Computed values

rev-vdW-DF2 gives RhO(CH2CHCH2)* → Rh(CH2CHCH2)* + O* on Rh(100) a d(Rh–O) at the transition state for the bond being cleaved of 2.47 Å, a transition-state imaginary-mode wavenumber with immobile slab atoms, sign dropped of 112 cm⁻¹, a net Bader charge on the adsorbate in the activated complex of -0.76 e and a zero-point energy correction to the forward activation energy of 0.00 eV.